With rev-vdW-DF2, we obtain for the loss of one O atom from adsorbed O3 to the Ir(111) surface, leaving O2* and O*, at a CO precoverage of 7.8 per nm² (slab cell with a surface area of 1.03 nm²) (remark: this method missed its lab check on clean surfaces' barriers; the layer rearranges into a higher form than its reference, and a lower one may exist; no saddle, as the path falls straight to the products; the top lies below the separated reactants or products) an energy of the proposed path's top above the separately adsorbed products of 1.97 eV and an energy of the proposed path's top relative to the gas-phase reactant of -2.38 eV.
With optB88-vdW//rev-vdW-DF2, we obtain for the reaction HCl* → Cl* + H* on Si-terminated NbSi2(10-12) precovered with 13.7 O per nm² (1.53 nm² cell) (remark: the same calculation in rev-vdW-DF2 missed its lab check on clean surfaces' barriers; the surface itself rearranges; the layer rearranges into a lower form than its reference; the layer has a lower arrangement that the search missed; counts from the reactant's rearranged layer; the top may be too high, as its layer is in a higher form than the reactant's; may include a further rebuilding of the surface; a lower path, on which other bonds change too, may exist; no saddle, as the path falls straight to the products) an energy of the proposed path's top above the separately adsorbed products of 2.27 eV.
Calculations on the loss of one H atom from adsorbed HCOOH to the Ru(0001) surface, leaving COOH* and H*, at a C2H5 precoverage of 4.9 per nm² (slab cell with a surface area of 1.02 nm²) with RPBE//rev-vdW-DF2 (remark: the layer has a lower arrangement that the search missed; the search may have missed a lower arrangement of the layer; the barrier may be far too high, as the top wasn't joined to the reactant; no saddle, as the path falls straight to the products) yield an energy of the proposed path's top above the separately adsorbed products of 1.05 eV.